DFT results

## free-standing HfO₂ slab (parent phase: polar orthorhombic Pca21, orientation: (011), cation layers: 6), polar axis [001], no adsorbates
r²SCAN on r²SCAN+rVV10 geometries results
remark: not checked against measurements
energy of the crystal that it was cut from relative to the bulk monoclinic (P21/c) phase: 61.7 meV per cation

## free-standing ZrO₂ slab (parent phase: polar orthorhombic Pca21, orientation: (111), cation layers: 5), unpassivated film, lattice optimized in the film plane, pre-relaxation areas, c is the polar axis
one-shot HSE06 on r²SCAN+rVV10 orbitals and geometries results
remark: not checked against measurements
energy of the crystal that it was cut from relative to the bulk monoclinic (P21/c) phase: 62.4 meV per cation

## free-standing Hf₀.₅Zr₀.₅O₂ slab (parent phase: polar orthorhombic Pca21, orientation: (101), cation layers: 8), P along c, Hf and Zr ordered on alternate planes, 3 NH substituted for as many O per 37 Å² on each face
r²SCAN+rVV10 results
remark: not checked against measurements
energy of the crystal that it was cut from relative to the bulk monoclinic (P21/c) phase: 38.7 meV per cation